{"formula": "Ca₂CoO₃", "sg": "Immm, #71", "xc": "PBEsol", "aggregate compressional wave velocity V_P [km s⁻¹]": 7.334, "polycrystalline transverse sound velocity [km s⁻¹]": 4.233, "Debye temperature derived from elastic moduli [K]": 614.2}
{"formula": "Ba₃CdSn₂O₈", "sg": "Pm, #6", "xc": "PBEsol", "aggregate compressional wave velocity V_P [km s⁻¹]": 4.549, "polycrystalline transverse sound velocity [km s⁻¹]": 2.408, "Debye temperature derived from elastic moduli [K]": 318.4}
{"formula": "In₃Ga₂AlP₂As₄", "sg": "P1, #1", "xc": "MACE-MPA-0 (machine-learned potential)", "aggregate compressional wave velocity V_P [km s⁻¹]": 4.601, "polycrystalline transverse sound velocity [km s⁻¹]": 2.444, "Debye temperature derived from elastic moduli [K]": 276.2}
{"formula": "LuInSi₂O₇", "sg": "C2, #5", "xc": "r2SCAN", "aggregate compressional wave velocity V_P [km s⁻¹]": 6.678, "polycrystalline transverse sound velocity [km s⁻¹]": 3.448, "Debye temperature derived from elastic moduli [K]": 497.7}